Simulation summary

- BaPdSi3 [I-4m2]: r2SCAN ΔHf -0.39 eV/atom